DFT results

## a-InZnO (In:Zn = 5:1), 60 In atoms, defect-free quenched configuration #3
r²SCAN results
remark: not checked against measurements; a learned potential made the glass
σ of the initial-state In 1s CLS over atoms: 0.31 eV
lowest initial-state In 1s core-level shift (CLS) with respect to the mean binding energy: -0.71 eV
highest In 1s binding energy shift from the atoms' average in the initial-state approximation: 0.60 eV